First-principles data

Task: estimate the PBEsol+DMFT at 600 K with a fixed double counting, paramagnetic result for Co7Si in Fm-3m.
Answer: PM-state E_gap (DMFT) 0.0 eV, mass enhancement m*/m from DFT+DMFT 1.88, γ per formula unit (DMFT) 69.5 mJ/(mol K²), largest instantaneous local magnetic moment along one axis from DMFT 1.62 Bohr magnetons and largest PM-state long-lived site magnetic moment along one axis calculated with DMFT 0.72 Bohr magnetons

Task: estimate the hybrid DFT (HSE06) result for La3Mn2Sb3O14 in R-3m, rhombohedral.
Answer: calculated band-gap energy 2.57 eV

Q: What does r²SCAN+U give for Sr5V3O13 in P6_3/m, hexagonal?
A: The calculated band-gap energy is 1.93 eV.

Q: What does DFT (r2SCAN) give for the (21-31) surface of Zr2MnFe3 in R-3m?
A: The surface energy γ is 2.43 J/m^2.

Task: estimate the DFT (r2SCAN) result for double perovskite Ba2MgWO6.
Answer: ρ_calc 7.21 g/cc, energy relative to competing phases -54 meV/atom and cohesive energy 6.08 eV per atom

Q: What does DFT (r2SCAN) give for ZrNi2ZnAl4 in I4/mmm, tetragonal?
A: The ρ_calc is 5.50 g/cc, the energy relative to competing phases is 35 meV/atom and the N(EF) is 0.40 per eV per atom.

Q: What does G0W0 from r²SCAN (with r²SCAN's spin-orbit coupling added) give for HgZn2Te3 in Cc?
A: The calculated smallest direct gap from G0W0 with spin-orbit coupling is 1.30 eV and the calculated energy difference between the lowest direct and fundamental quasiparticle gaps (G₀W₀ including spin–orbit coupling) is 0.00 eV.

Task: estimate the DFT (r2SCAN) result for ordered Hf0.5Zr0.5Mn2 in P6_3mc, hexagonal.
Answer: rigidity modulus 85 GPa and Young's modulus E 193 GPa